Q: What does DFT-LDA give for orthorhombic Sc6SeTe in Amm2 (+1% equibiaxial strain in (001)) (remark: doubtful: the average over energy may be far from the value at the Fermi level itself, and can even change the other way)?
A: The electronic density of states near the Fermi level (within about 0.2 eV) is 1.226 states/eV per atom.

Q: What does BLYP give for tetragonal BaLaO6Ti2 in P4/mmm (P = 15 GPa)?
A: The electronic density of states near the Fermi level (within about 0.2 eV) is 0.249 states/eV per atom.

Q: What does TASK give for orthorhombic GaPd2Pt6 in Imm2?
A: The electronic density of states near the Fermi level (within about 0.2 eV) is 0.929 states/eV per atom.

Task: estimate the HSE06 hybrid DFT result for orthorhombic Al4NP2Sb in Amm2 (shear strain of +3% between the [010] and [001] directions).
Answer: electronic density of states near the Fermi level (within about 0.2 eV) 0.076 states/eV per atom

Q: What does DFT (PBEsol) give for Ni2Cu2In5Bi in P3m1?
A: The electronic density of states near the Fermi level (within about 0.2 eV) is 0.386 states/eV per atom.

Q: What does HSE06 hybrid DFT give for Cu2PtAl3 in P4/mmm?
A: The electronic density of states near the Fermi level (within about 0.2 eV) is 0.189 states/eV per atom.

Q: What does GAM give for cubic BHf2Pt6 in Fm-3m (cell parameters taken from Ti2Pt6B)?
A: The electronic density of states near the Fermi level (within about 0.2 eV) is 0.974 states/eV per atom.

Task: estimate the DFT (PBEsol) result for tetragonal Rh8Ru in I4/mmm (-1% equibiaxial strain in (001)).
Answer: electronic density of states near the Fermi level (within about 0.2 eV) 1.087 states/eV per atom, strain energy E_s 4.705 meV/atom and ⟨σ_∥⟩ (tension positive) -5.403 GPa

Task: estimate the HSE06 hybrid DFT result for monoclinic Fe3Mo5Ni2 in Cm (P = 10 GPa).
Answer: electronic density of states near the Fermi level (within about 0.2 eV) 0.470 states/eV per atom, electron spin polarization in an energy window around E_F -7.10 % and max. atomic spin moment m_s 3.242 μB

Q: What does DFT (PBEsol) give for tetragonal Al4Ni5W in P4/mmm (cell parameters taken from WIr5Al4)?
A: The electronic density of states near the Fermi level (within about 0.2 eV) is 0.669 states/eV per atom.

Q: What does DFT (PBEsol) give for HfWSiGe in P21/m (on the lattice of HfTiSiGe)?
A: The electronic density of states near the Fermi level (within about 0.2 eV) is 0.533 states/eV per atom.

Q: What does HSE06 hybrid DFT give for hexagonal AsSc in P6_3/mmc?
A: The electronic density of states near the Fermi level (within about 0.2 eV) is 0.088 states/eV per atom.

Task: estimate the HSE06 hybrid DFT result for orthorhombic AgFePd3 in Cmcm.
Answer: electronic density of states near the Fermi level (within about 0.2 eV) 0.275 states/eV per atom, electron spin polarization in an energy window around E_F -21.97 % and max. atomic spin moment m_s 3.667 μB

Q: What does WC+SOC give for monoclinic Cu2Pd2Sn in C2/m?
A: The electronic density of states near the Fermi level (within about 0.2 eV) is 0.399 states/eV per atom.

Q: What does BLYP give for orthorhombic GeSi3W2 in Amm2 (uniaxial strain ε = +2.4% along [100])?
A: The electronic density of states near the Fermi level (within about 0.2 eV) is 0.106 states/eV per atom.

Q: What does LAK give for tetragonal CoGa5La in P4/mmm?
A: The electronic density of states near the Fermi level (within about 0.2 eV) is 0.293 states/eV per atom.